Computed values

We ran r2SCAN on Ba3B19O7 in P21 and found that its calculated VBM–CBM gap is 0.19 eV.

When monoclinic Ca3NbO5 in C2/m is calculated with HSE06, the calculated VBM–CBM gap is 1.26 eV.

When the (02-21) surface of MgGaBi in P3m1 is calculated with r2SCAN+rVV10, the surface energy γ is 0.40 J m-2.

When tetragonal As2Ba2Be2Mn2Te5Zn2 in I-4m2 is calculated with r2SCAN+rVV10, the bulk modulus B_0 is 51 GPa.

We ran r2SCAN on tetragonal Co2MgSc3 in P4/mmm and found that its mean atomic volume is 18.4 Å³ per atom.

We ran r2SCAN on orthorhombic BOV3 in Cmcm and found that its bulk modulus B_0 is 224 GPa.

When Li6Fe5CoAs6 in C222 is calculated with r2SCAN, the ΔE_f is -0.48 eV atom⁻¹.

We ran r2SCAN on O3-type CrNaS2 in R-3m and found that its ΔE_f is -1.27 eV atom⁻¹.

We ran r2SCAN+rVV10 on CuAlSn2O6 in P1 and found that its mean atomic volume is 11.7 Å³ per atom.

We ran r2SCAN on the tetragonal Ni9Ta2W (114) surface in I4/mmm (spin-paired calculation) and found that its surface energy γ is 2.79 J m-2.

We ran r2SCAN on the hexagonal AuRb (10-13) surface in P63/mmc and found that its surface energy γ is 0.22 J m-2.

When monoclinic CO2 in C2 is calculated with HSE06, the calculated E_g (direct) is 7.45 eV.